C$_{24}$H$_{36}$CoN$_{2}$O$_{8}$ (P1) was studied in r2SCAN+rVV10, where its electron density-of-states effective mass equals 13 m_0, its effective DOS N$_{c}$ (T = 300 K) equals 1.2e+21 per cm³, its CB1–CB2 separation within the CBM spin channel equals 1.18 eV, its ΔE from CBM to opposite-spin CBM equals 1.38 eV, its density-of-states mass m$_{d}$* for holes equals 12 m_0 and its valence-band effective DOS at room temperature equals 1e+21 per cm³.
Within r2SCAN+U+rVV10, Cl8 Fe2 Sc1 (Cm) is found to have an electron density-of-states effective mass of 11 m_0, an effective DOS N$_{c}$ (T = 300 K) of 9.6e+20 per cm³, a CB1–CB2 separation within the CBM spin channel of 0.00 eV, a ΔE from CBM to opposite-spin CBM of 1.74 eV, an effective mass of a hole (m*$_{h}$) of 19 m_0 and a density-of-states mass m$_{d}$* for holes of 9.8 m_0.
Within r2SCAN+rVV10, C$_{4}$H$_{4}$O$_{2}$N$_{2}$ (P-1) is found to have an electron density-of-states effective mass of 4.4 m_0, an effective DOS N$_{c}$ (T = 300 K) of 2.3e+20 per cm³, an energy offset of the second conduction band from the first of 0.44 eV, an effective mass of a hole (m*$_{h}$) of 7.5 m_0, a density-of-states mass m$_{d}$* for holes of 12 m_0 and a valence-band effective DOS at room temperature of 9.8e+20 per cm³.
Within r2SCAN meta-GGA, Bi1 O3 Sr1 (R-3) is found to have an electron density-of-states effective mass of 0.84 m_0, an effective DOS N$_{c}$ (T = 300 K) of 1.9e+19 per cm³, an energy offset of the second conduction band from the first of 3.41 eV, an effective mass of a hole (m*$_{h}$) of 0.97 m_0, a density-of-states mass m$_{d}$* for holes of 6.5 m_0 and a valence-band effective DOS at room temperature of 4.2e+20 per cm³.
Ge1 Li1 Nb1 Os1 (F-43m) was studied in r2SCAN meta-GGA, where its electron density-of-states effective mass equals 0.72 m_0, its effective DOS N$_{c}$ (T = 300 K) equals 1.5e+19 per cm³, its energy offset of the second conduction band from the first equals 1.49 eV, its effective mass of a hole (m*$_{h}$) equals 0.50 m_0, its density-of-states mass m$_{d}$* for holes equals 2.0 m_0 and its valence-band effective DOS at room temperature equals 7.3e+19 per cm³.
NaCaVO4 (Cmcm) was studied in r2SCAN meta-GGA, where its electron density-of-states effective mass equals 7.9 m_0, its effective DOS N$_{c}$ (T = 300 K) equals 5.5e+20 per cm³, its energy offset of the second conduction band from the first equals 0.00 eV, its effective mass of a hole (m*$_{h}$) equals 3.5 m_0, its density-of-states mass m$_{d}$* for holes equals 3.9 m_0 and its valence-band effective DOS at room temperature equals 1.9e+20 per cm³.
C8H7NO2S (P21/c) was studied in r2SCAN+rVV10, where its electron density-of-states effective mass equals 3.5 m_0, its effective DOS N$_{c}$ (T = 300 K) equals 1.6e+20 per cm³, its energy offset of the second conduction band from the first equals 0.00 eV, its effective mass of a hole (m*$_{h}$) equals 6.0 m_0, its density-of-states mass m$_{d}$* for holes equals 7.4 m_0 and its valence-band effective DOS at room temperature equals 5.1e+20 per cm³.
Co2 O24 P6 Ti3 V1 (P1) was studied in r2SCAN+U, where its electron density-of-states effective mass equals 8.8 m_0, its effective DOS N$_{c}$ (T = 300 K) equals 6.6e+20 per cm³, its CB1–CB2 separation within the CBM spin channel equals 0.04 eV, its ΔE from CBM to opposite-spin CBM equals 0.19 eV, its density-of-states mass m$_{d}$* for holes equals 16 m_0 and its valence-band effective DOS at room temperature equals 1.7e+21 per cm³.